DFT results

Y6AlSnC2 [Fm-3m] by DFT-PBEsol => energy of formation -0.61 eV/atom
KNaLiAs [R3m, rhombohedral] by DFT (r2SCAN) (remark: doubtful) => hole mass (harmonic mean over directions) 0.669 m_e